* freestanding (001)-oriented antipolar Pbca ZrO2 thin film with a thickness of 6 cation layers, indexed on a 10.1 × 5.3 × 5.1 Å cell, bare, doped with 2 N for O and 1 O vacancy per 53 Å² cell, dopants in the second cation layer: r2SCAN+rVV10 (remark: not checked against measurements; includes a lasting rearrangement of the host; includes a move of the O vacancy to the surface) mean number of cations bound to N 4, mean bond length of N 2.135 Å, mean Bader charge of N -1.69 e, shortest distance from N to N 3.55 Å, shortest distance from N to O vacancy 4.62 Å, mean change in the bond vectors far from the dopants 0.08 Å